Simulation summary

Mn2CuBi2 [P-6m2]
functional: r²SCAN
density: 9.20 g/cm³
energy above competing phases: 213 meV/atom
cohesive energy: 2.84 eV/atom
states at Fermi level: 0.44 per eV per atom

Li3Mn3Sb2 [Cm]
functional: r²SCAN
density: 5.25 g/cm³
energy above competing phases: 167 meV/atom
cohesive energy: 2.75 eV/atom
states at Fermi level: 0.31 per eV per atom

Sc3ZrN3 [Cm]
functional: r²SCAN
density: 4.74 g/cm³
energy above competing phases: 33 meV/atom
states at Fermi level: 0.33 per eV per atom

KCa3Nb4O12 [Im-3]
functional: r²SCAN
density: 4.84 g/cm³
energy above competing phases: 22 meV/atom
cohesive energy: 6.36 eV/atom
states at Fermi level: 0.23 per eV per atom

Sc20Zr7N26 [Fm-3m]
functional: r²SCAN
density: 5.06 g/cm³
energy above competing phases: 12 meV/atom
cohesive energy: 6.74 eV/atom
states at Fermi level: 0.26 per eV per atom

CoBeB [Cmcm]
functional: PBEsol
density: 5.72 g/cm³
energy above competing phases: 68 meV/atom
states at Fermi level: 0.47 per eV per atom

TaSe3 [Pnma]
functional: optB86b-vdW
density: 8.12 g/cm³
energy above competing phases: 37 meV/atom
states at Fermi level: 0.25 per eV per atom

Nb2Ru6B [Fm-3m]
functional: r²SCAN
density: 10.81 g/cm³
energy above competing phases: 6 meV/atom
cohesive energy: 6.62 eV/atom
states at Fermi level: 0.67 per eV per atom

RbGaS2 [C2/c]
functional: r²SCAN
density: 3.43 g/cm³
energy above competing phases: -78 meV/atom
cohesive energy: 3.62 eV/atom

ZrNbRu4InSn [P4/mmm]
functional: r²SCAN+rVV10
density: 10.56 g/cm³
energy above competing phases: 7 meV/atom
cohesive energy: 6.22 eV/atom

Dy2Ni2PbSb [P-4m2]
functional: r²SCAN
density: 9.86 g/cm³
energy above competing phases: 7 meV/atom
states at Fermi level: 0.72 per eV per atom

Hg2Si3O8 [P2_1/c]
functional: r²SCAN
density: 4.47 g/cm³
energy above competing phases: 59 meV/atom
cohesive energy: 5.05 eV/atom

La2Au6Cd [Fmmm], no spin
functional: r²SCAN
density: 13.17 g/cm³
cohesive energy: 3.92 eV/atom
states at Fermi level: 0.497 per eV per atom

BPH4 [Pmma]
functional: r²SCAN+rVV10
density: 1.27 g/cm³
energy above competing phases: -3 meV/atom
cohesive energy: 3.37 eV/atom

Zn3Al [P-6m2]
functional: r²SCAN
density: 6.21 g/cm³
cohesive energy: 1.94 eV/atom
states at Fermi level: 0.355 per eV per atom

ScHf2Ir2PtSnBiTe [Cm]
functional: r²SCAN
density: 12.33 g/cm³
energy above competing phases: 61 meV/atom
cohesive energy: 5.89 eV/atom

InV3O9 [P21/m]
functional: r²SCAN+U
density: 4.19 g/cm³
energy above competing phases: 42 meV/atom

NiO2 [C2/m]
functional: r²SCAN
density: 5.50 g/cm³
cohesive energy: 4.29 eV/atom

Pb2DyTaO6 [P2_1/c]
functional: r²SCAN
density: 9.69 g/cm³

V5CN4 [P-6m2]
functional: r²SCAN
density: 6.22 g/cm³
energy above competing phases: 89 meV/atom
cohesive energy: 6.13 eV/atom
states at Fermi level: 0.32 per eV per atom

Mg2Ni4Cr3Mo3O24 [Amm2]
functional: r²SCAN
density: 4.24 g/cm³
energy above competing phases: 17 meV/atom
cohesive energy: 5.21 eV/atom

NdTiSbO6 [P312]
functional: r²SCANh
density: 5.75 g/cm³
energy above competing phases: 2 meV/atom

CuRhO2 [P6_3/mmc]
functional: r²SCAN+U
density: 7.02 g/cm³

Li2VO2F [P-3m1]
functional: r²SCAN+U
density: 3.69 g/cm³
energy above competing phases: 4 meV/atom